{"compound": "H_i in an a-HfO2 stack with Ti3AlC(001) electrodes on both sides", "system": "4.0 Å inside the electrode from interface 1, 7.2×10¹³ per cm²", "method": "r2SCAN", "remark": "one site in one model", "minimum bond length at the H atom (H–Ti bond) [Å]": 1.96, "qB(H), the net Bader charge [e]": -0.91}